Computed values

ScMgIrPt (P4mm) by r²SCAN → field gradient Vzz (Ir) -8.29 ×10²¹ V/m², field gradient's asymmetry (Ir) 0.00, quadrupole coupling size (Ir) 164 MHz, highest NQR line (Ir) 81.8 MHz
PrAuBi2 (P4/nmm) by r2SCAN+rVV10 → field gradient Vzz (Au) -3.34 ×10²¹ V/m², field gradient's asymmetry (Au) 0.00, quadrupole coupling size (Au) 44.1 MHz, highest NQR line (Au) 22.1 MHz
Ca4TaN4 (P-1) by r²SCAN → nearest neighbours (Ta–N) 1.94 Å, nearest neighbours (Ca–N) 2.34 Å
Na2Hg2IrO6 (C2/m, no. 12) by r²SCAN → field gradient Vzz (Hg) -63.9 ×10²¹ V/m², field gradient's asymmetry (Hg) 0.16
BiMg2O2(PO4) (Pnma, no. 62), vanadium atom occupying a magnesium lattice site, 4c site (0.41, 0.25, 0.8), most favorable growth conditions for this defect by r2SCAN with HSE06 band edges → formation energy with Fermi level in mid gap 1.43 eV
Ag2PF6 (C2/c, no. 15) by r²SCAN → width of hyperbolic range 1.91 eV
Y2Ni3RhP4 (P-4m2) by r²SCAN → elastic constant (C66) 32.4 GPa
AmVSiO5 (P-1, no. 2) by r2SCAN+U shifted to the HSE06 gap → direct absorption at 589 nm 11 per μm